Calculations on Ti3Pd5 (space group #123) with r2SCAN yield a density of states N(E) averaged over approximately E_F ± 0.2 eV of 0.630 states/eV per atom.
With HSE06, we obtain for LaPt2Zn2 (space group I4/mmm) a density of states N(E) averaged over approximately E_F ± 0.2 eV of 0.362 states/eV per atom.
With HISS, we obtain for Ta2Nb3Ti2 (space group #166) (on the lattice of Ta2W3Ti2) a density of states N(E) averaged over approximately E_F ± 0.2 eV of 1.202 states/eV per atom.
Calculations on Ag7Zn3 (space group C2/m) (-1% biaxial strain in the (001) plane) with HSE06 yield a density of states N(E) averaged over approximately E_F ± 0.2 eV of 0.226 states/eV per atom, an E_strain of 1.169 meV atom⁻¹ and a mean in-plane normal stress in the tension-positive convention of -1.088 GPa.